Calculated properties

Crystal	Method	Result
CH₃C(CH₂)OH on Co(0001)	rev-vdW-DF2	shortest C–Co bond length between adsorbate and surface 1.98 Å; maximum C–C bond distance in the adsorbate 1.50 Å; d(C–O) in the adsorbate 1.44 Å
adsorbed CH₃CCH on Al/Co-terminated CoAl(110)	rev-vdW-DF2	shortest C–Co bond length between adsorbate and surface 2.02 Å; shortest C–Al bond length between adsorbate and surface 2.06 Å; d(C–H) in the adsorbate 1.10 Å; maximum C–C bond distance in the adsorbate 1.52 Å
adsorbed CH₃C(CH₂)NCCHN on Co/Si-terminated CoSi(100)	rev-vdW-DF2	shortest C–Co bond length between adsorbate and surface 1.98 Å; shortest N–Si bond length between adsorbate and surface 1.77 Å; shortest N–Co bond length between adsorbate and surface 2.04 Å; maximum C–C bond distance in the adsorbate 1.51 Å; maximum C–N bond distance in the adsorbate 1.43 Å